Simulation summary

We ran r²SCAN on uranium dissolved at low concentration in HfGe (space group No. 62) and found that its ΔH$_{sol}$(U on Hf site) is -0.14 eV, its solution energy of U on the Hf site at saturation is 0.97 eV, its change in supercell volume on replacing one hafnium atom with uranium is 11.2 Å^3 and its U_Hf–vacancy binding energy is 0.03 eV.